Simulation summary

## (2×1) Si(001) with H termination everywhere else, band of the Ge-H stretch of GeH bonded to Ge and Si (one mode per cell) at the reacting site after the step GeH3* → GeH* + H2(g) (at the two atoms of one dimer (Ge-GeH3 and Ge-H)), 2.4 nm² per periodic cell
PBEsol results
remark: not checked against measurements; the product may have lower forms; rough, from few k-points
IR intensity per cell summed over both in-plane directions: 930 km/mol